DFT results

Task: estimate the DFT (r2SCAN) result for Cs2SnPbSe6 (space group P1) ((001)-plane biaxial strain: +1%).
Answer: calculated smallest direct gap 0.787 eV

Q: What does DFT (r2SCAN) give for Hf5Fe4Au (space group P4/mmm)?
A: The density of states within about 0.2 eV of the Fermi level is 0.398 states/eV per atom, the shear modulus (Hill average) is 79.66 GPa, the Young's modulus (Hill average) is 207.3 GPa, the elastic constant C11 is 318.1 GPa, the elastic constant C12 is 73.85 GPa and the elastic constant C13 is 123.6 GPa.

Task: estimate the MS1 result for InB6N4As3 (space group Imm2).
Answer: density of states within about 0.4 eV of the Fermi level 0.049 states/eV per atom

Task: estimate the PET-OMat-S (machine-learned potential) result for BaSiS3 (space group C2/m).
Answer: bulk modulus 28 GPa

Task: estimate the MS2 result for PtMoO4 (space group P2/c) (at the lattice parameters of NiMoO4).
Answer: density of states within about 0.4 eV of the Fermi level 0.220 states/eV per atom

Task: estimate the DFT (r2SCAN) result for ordered Si0.5Ge0.375Sn0.125 (space group Pmm2) ((010)-plane biaxial strain: +3%) (remark: without LO-TO splitting).
Answer: top optical phonon 391 cm-1

Q: What does vdW-DF2 give for MgTiCdGa (space group Pmmm) ((010)-plane biaxial strain: -1%)?
A: The reflectance at 589 nm is 52.26 %, the refractive index at 589 nm is 3.875, the extinction coefficient at 589 nm is 2.950, the refractive index at 193 nm is 0.395 and the extinction coefficient at 193 nm is 2.144.

Q: What does r²SCAN+SOC give for ordered PbS0.25Se0.5Te0.25 (space group R3m) (ordering with R3m symmetry, 10% of pairs unlike) (remark: doubtful: it includes the strain energy of another functional's geometry)?
A: The energy of formation is -0.5 eV/atom.

Task: estimate the DFT (r2SCAN) result for Y6CoBiSb (space group P-6) ((10-10)-plane biaxial strain: +3%).
Answer: calculated band gap 0.0 eV

Q: What does r²SCAN+D3(BJ) give for C10Cl4N4S4 (space group P21/c)?
A: The lowest optical phonon at the zone centre (negative if imaginary) is 26.48 cm⁻¹.

Task: estimate the CHGNet 0.3.0 (machine-learned potential) result for ordered Na0.5Li0.5BC (space group P-6m2) (uniaxial strain ∥ [0001]: +2%).
Answer: volume 9 Å³/atom

Task: estimate the rev-vdW-DF2 result for NbPt2Se4Te2 (space group Cm) (-0.5% uniaxial strain along [010]).
Answer: volume 23 Å³/atom

Task: estimate the r²SCAN+rVV10+SOC result for BeHg2ZnTe4 (space group P-4m2).
Answer: hole mass (harmonic mean over directions) 0.108 m_e

Task: estimate the r²SCAN-L result for T′-La2CuO4 (space group I4/mmm).
Answer: density of states within about 0.2 eV of the Fermi level 0.120 states/eV per atom

Task: estimate the DFT (LDA) result for Co3PtCu2 (space group Amm2).
Answer: density of states within about 0.2 eV of the Fermi level 1.186 states/eV per atom, spin polarisation near the Fermi level -66.74 % and largest spin moment on one atom 1.633 μB

Task: estimate the DFT-PBEsol result for Ta2Nb2C5 (space group Cm) ((001) plane strained biaxially by +2.4%, remaining dimensions unchanged).
Answer: density of states within about 0.2 eV of the Fermi level 0.419 states/eV per atom, energy relative to the unstrained cell 25.05 meV/atom and mean in-plane stress, positive in tension 14.15 GPa